Calculated properties

With r2SCAN+U, we obtain for ZnScCrO4 [Imma, orthorhombic] a mean Zn Bader volume of 11.0 Å3, a mean Sc Bader volume of 8.0 Å3, a mean Cr Bader volume of 7.8 Å3 and a mean O Bader volume of 12.7 Å3. Calculations on Sc2InAl5 [Amm2, orthorhombic] with r²SCAN yield a mean Sc Bader volume of 12.0 Å3, a mean In Bader volume of 25.0 Å3 and a mean Al Bader volume of 19.2 Å3.